Compound  Case  Functional  Remark  O 1s BE shift vs. mean O BE of the defect-free film [eV]
amorphous InGaZnO4 (cooled at 3 K/ps)  O atom (of a hydroxyl; neighbours Zn at 1.99 Å (which has 5 O), Zn at 2.00 Å (4 O), In at 2.24 Å (7 O); H at 0.984 Å; 0.98 Å from the defect) at interstitial H (charge -1; as a hydroxyl; nearest metals Ga at 2.4 Å, Zn at 2.5 Å, Zn at 2.6 Å, In at 2.7 Å and In at 2.8 Å)  LAK ΔSCF on r2SCAN geometries  a learned potential made the glass; metals trap two of the electrons, and in HSE06 such forms are almost never as stable as charge +1; includes a lasting rearrangement of the glass; without the cell's charged background, about 0.2 eV higher per unit of positive charge  1.11